## Cs2PbS3 (Cmcm)
DFT-r2SCAN results
remark: doubtful: it includes the strain energy of another functional's geometry
enthalpy of formation: -0.9 eV per atom

## ordered Sn0.2Si0.8C (R3m)
PET-OMAD-S (machine-learned potential) results
enthalpy of formation: 0.0 eV per atom

## MgCd2Zn3Se6 (P31m)
PET-OMat-S+D3(BJ) (machine-learned potential) results
enthalpy of formation: -0.7 eV per atom

## CdRuP2 (R3m)
vdW-DF results
enthalpy of formation: 0.0 eV per atom